Within r2SCAN meta-GGA, hexagonal intermetallic SmCuAl in P-62m is found to have a mean Bader basin volume (Sm) of 19.4 Å³, a mean Bader basin volume (Cu) of 22.5 Å³ and a mean Bader basin volume (Al) of 17.5 Å³.

orthorhombic barium palladium hafnium selenide (BaPdHfSe3) in Cmcm was studied in r2SCAN meta-GGA, where its mean Bader basin volume (Ba) equals 25.8 Å³, its mean Bader basin volume (Pd) equals 19.4 Å³, its mean Bader basin volume (Hf) equals 13.8 Å³ and its mean Bader basin volume (Se) equals 28.4 Å³.

Pd4SbAs in Cmc21 was studied in r2SCAN meta-GGA, where its mean Bader basin volume (Pd) equals 16.5 Å³, its mean Bader basin volume (Sb) equals 18.8 Å³ and its mean Bader basin volume (As) equals 14.9 Å³.

Within r2SCAN meta-GGA, MgMo2Si2 in P4/mbm is found to have a mean Bader basin volume (Mg) of 5.1 Å³, a mean Bader basin volume (Mo) of 17.9 Å³ and a mean Bader basin volume (Si) of 15.8 Å³.

Within r²SCAN+U, orthorhombic zinc vanadium oxide (Zn2VO4) in Imma is found to have a mean Bader basin volume (Zn) of 9.6 Å³, a mean Bader basin volume (V) of 6.8 Å³ and a mean Bader basin volume (O) of 12.0 Å³.

Within r²SCAN+rVV10, PbEu3I8 in P3m1 is found to have a mean Bader basin volume (Pb) of 27.1 Å³, a mean Bader basin volume (Eu) of 22.1 Å³ and a mean Bader basin volume (I) of 52.5 Å³.

tetragonal potassium magnesium chloride (K3MgCl5) in I4/mcm was studied in r²SCAN+rVV10, where its mean Bader basin volume (K) equals 21.0 Å³, its mean Bader basin volume (Mg) equals 5.8 Å³ and its mean Bader basin volume (Cl) equals 35.1 Å³.

trigonal tantalum tungsten carbide (TaWC) in P3m1 was studied in r2SCAN meta-GGA, where its mean Bader basin volume (Ta) equals 13.4 Å³, its mean Bader basin volume (W) equals 15.8 Å³ and its mean Bader basin volume (C) equals 10.0 Å³.

Within r2SCAN meta-GGA, hexagonal yttrium palladium gold boride (YPd3AuB) in P6/mmm is found to have a mean Bader basin volume (Y) of 16.0 Å³, a mean Bader basin volume (Pd) of 17.7 Å³, a mean Bader basin volume (Au) of 21.9 Å³ and a mean Bader basin volume (B) of 7.1 Å³.

monoclinic plutonium tungsten boride (PuWB3) in P21/m was studied in r2SCAN meta-GGA, where its mean Bader basin volume (Pu) equals 17.9 Å³, its mean Bader basin volume (W) equals 13.7 Å³ and its mean Bader basin volume (B) equals 8.5 Å³.

Within r²SCAN+rVV10, C5H4MgN2O5 in P21 is found to have a mean Bader basin volume (Mg) of 4.7 Å³, a mean Bader basin volume (C) of 7.2 Å³, a mean Bader basin volume (O) of 16.6 Å³, a mean Bader basin volume (N) of 14.0 Å³ and a mean Bader basin volume (H) of 2.9 Å³.

cubic francium sodium indium chloride (Fr2NaInCl6) in Fm-3m was studied in r²SCAN+rVV10, where its mean Bader basin volume (Fr) equals 40.5 Å³, its mean Bader basin volume (Na) equals 8.9 Å³, its mean Bader basin volume (In) equals 13.3 Å³ and its mean Bader basin volume (Cl) equals 31.5 Å³.

Within r2SCAN meta-GGA, rhombohedral intermetallic SrIr2CuGa4 in R-3m is found to have a mean Bader basin volume (Sr) of 20.2 Å³, a mean Bader basin volume (Ir) of 23.8 Å³, a mean Bader basin volume (Cu) of 11.2 Å³ and a mean Bader basin volume (Ga) of 16.2 Å³.

trigonal Hf4Ga2CN in P-3m1 was studied in r2SCAN meta-GGA, where its mean Bader basin volume (Hf) equals 13.7 Å³, its mean Bader basin volume (Ga) equals 22.9 Å³, its mean Bader basin volume (C) equals 13.6 Å³ and its mean Bader basin volume (N) equals 12.1 Å³.

tetragonal intermetallic Ti3TaRh2 in P4/mmm was studied in r2SCAN meta-GGA, where its mean Bader basin volume (Ti) equals 10.2 Å³, its mean Bader basin volume (Ta) equals 21.8 Å³ and its mean Bader basin volume (Rh) equals 20.5 Å³.

orthorhombic Na5WO4N in Cmc21 was studied in r2SCAN meta-GGA, where its mean Bader basin volume (Na) equals 8.7 Å³, its mean Bader basin volume (W) equals 11.1 Å³, its mean Bader basin volume (O) equals 17.6 Å³ and its mean Bader basin volume (N) equals 24.0 Å³.